Crystal & Symmetry & Case & Method & Remark & Surface energy per unit area [J m-2] \\
\hline
Cs$_{4}$O$_{4}$Pt(100) surface & I4/m, no. 87 & 8.5 Å film & SevenNet-l3i5 (machine-learned potential) & - & 0.2 \\
PSnSr$_{4}$(101) surface & P4/mmm, no. 123 & 8.7 Å film & DFT-HSE06 & doubtful: it includes the strain energy of another functional's geometry & 0.4 \\
AlPd$_{2}$Sr(010) surface & Pmmn, no. 59 & 13.7 Å film & MACE-MPA-0 (machine-learned potential) & - & 1.0 \\
Hf$_{3}$N$_{4}$(001) surface & C2/m, no. 12 & 5.4 Å film & HSEsol & doubtful: it includes the strain energy of another functional's geometry & 1.6 \\
Bi$_{2}$Ca$_{2}$SSr$_{2}$(100) surface & I4/mmm, no. 139 & 7.8 Å film & r²SCAN+SOC & doubtful: it includes the strain energy of another functional's geometry & 0.7 \\
Ti3NbC2N2 & R3m & (11-20) surface, 4.6 Å film & DFT-PBEsol & - & 3.4 \\
Ga2BN2P & Imm2 & (100) surface, 4.8 Å film & DFT-PBEsol & - & 1.4 \\
La4CSe3 & P2/c & (010) surface, 8.4 Å film & DFT-PBEsol & - & 0.8 \\
CuGa$_{2}$LaZn(100) surface & I$\bar{4}$m2, no. 119 & 6.4 Å film & BEEF-vdW & doubtful: it includes the strain energy of another functional's geometry & 1.2 \\
Au$_{2}$Nb(11$\bar{2}$0) surface & P6/mmm, no. 191 & 4.6 Å film & PET-OMat-S (machine-learned potential) & - & 1.2 \\
BCrO$_{4}$(100) surface & I$\bar{4}$, no. 82 & 4.6 Å film & DFT-r2SCAN & - & 0.6 \\
Ca$_{2}$HN(001) surface & Fd$\bar{3}$m, no. 227 & 12.5 Å film & r²SCAN+D3(BJ) & - & 0.8 \\
O$_{4}$RuW(100) surface & Cmmm, no. 65 & 10.2 Å film & r²SCAN+rVV10 & doubtful: it includes the strain energy of another functional's geometry & 2.1 \\
Ag$_{2}$AlF$_{5}$(010) surface & Immm, no. 71 & 14.0 Å film & AM05 & doubtful: it includes the strain energy of another functional's geometry & 0.5 \\
KCN6O2 & P-1 & (010) surface, 12.1 Å film & HISS & doubtful: it includes the strain energy of another functional's geometry & 0.1 \\
HfMoSb$_{4}$(010) surface & Cm, no. 8 & 5.4 Å film & DFT-r2SCAN & - & 1.2 \\
AsB$_{4}$PSb$_{2}$(11$\bar{2}$0) surface & R3m, no. 160 & 8.7 Å film & HISS & doubtful: it includes the strain energy of another functional's geometry & 1.4 \\
BaCu$_{2}$Se$_{2}$(010) surface & Pnma, no. 62 & 8.3 Å film & DFT-PBEsol & - & 0.6 \\
Ce$_{2}$N$_{2}$Se(11$\bar{2}$0) surface & P$\bar{3}$m1, no. 164 & 7.8 Å film & DFT-PBEsol & - & 1.1 \\
InScO3 & R3m & (11-20) surface, 3.4 Å film & DFT-r2SCAN & - & 1.2 \\
ε-NTi$_{2}$(101) surface & P4$_{2}$/mnm, no. 136 & 5.1 Å film & SevenNet-l3i5 (machine-learned potential) & - & 1.7 \\
Gd2S3-type O$_{3}$Sc$_{2}$(100) surface & - & 8.4 Å film & DFT (LDA) & doubtful: it includes the strain energy of another functional's geometry & 1.1 \\
CaPd$_{4}$Sn$_{2}$(101) surface & I4/mcm, no. 140 & 14.5 Å film & DFT-r2SCAN & - & 1.2 \\
Ga$_{4}$Pt$_{2}$Y$_{3}$(110) surface & C2/m, no. 12 & 7.9 Å film & DFT-r2SCAN & - & 1.3 \\
TiCrMnAl & F-43m & (110) surface, 4.2 Å film & DFT-r2SCAN & doubtful & 1.9 \\
La7Bi3N2 & Cmmm & (010) surface, 12.7 Å film & PET-MAD-S 1.6 (machine-learned potential) & - & 0.2 \\
SeTe$_{2}$Y$_{3}$(110) surface & I4/mmm, no. 139 & 8.9 Å film & HISS & doubtful: it includes the strain energy of another functional's geometry & 0.4 \\
AlAuS$_{2}$(110) surface & P2/c, no. 13 & 15.7 Å film & DFT-HSE06 & - & 0.6 \\
BaCo2Ga5 & Immm & (010) surface, 17.2 Å film & DFT-PBEsol & - & 1.2 \\
Pb4SnSe2Te3 & Imm2 & (010) surface, 12.6 Å film & DFT-HSE06 & - & 0.1 \\
BaIn$_{2}$Ir$_{4}$Sn$_{4}$(001) surface & I$\bar{4}$2m, no. 121 & 9.6 Å film & r²SCAN+D3(BJ) & - & 1.6 \\
Cu$_{3}$O$_{6}$V(100) surface & Cmc2$_{1}$, no. 36 & 7.9 Å film & DFT (LDA) & doubtful: it includes the strain energy of another functional's geometry & 0.4 \\